Calculated properties

We ran PET-OMat-S+D3(BJ) (machine-learned potential) on MgAl2Se2Te2 in C2, monoclinic and found that its compression modulus is 34 GPa.
When the (001) face of Y2InN in Cmcm, orthorhombic (12.0 Å film) is calculated with DFT (r2SCAN), the D(E) averaged from about 0.2 eV below to about 0.2 eV above EF is 0.575 states/eV per atom.
We ran DFT (PBEsol) on ZrMn6AlIn3Sn2 in P-6m2, hexagonal and found that its heat of formation is -0.01 eV/atom.
When Ta10Ge7 in P-31m, trigonal is calculated with DFT (PBEsol) (remark: without LO-TO splitting), the highest-frequency Γ mode without LO–TO splitting is 293 cm⁻¹.
We ran optB88-vdW on Zn-site Al (Al_Zn) in BaAuZn2Si in I4mm, tetragonal (1 in 10) and found that its D(E) averaged from about 0.4 eV below to about 0.4 eV above EF is 0.376 states/eV per atom.
We ran DFT (r2SCAN) on the (100) surface of Y3Pt in Pnma (3.5 Å film) and found that its calculated band gap is 0.00 eV.
We ran DFT (PBEsol) on the (11-20) face of Zn5Se3Te2 in R3m, rhombohedral (6.2 Å film) and found that its surface formation energy is 0.36 J/m^2.
We ran DFT (r2SCAN) on Sc3PdO in Cmcm, orthorhombic and found that its volume per atom is 16.5 Å^3/atom.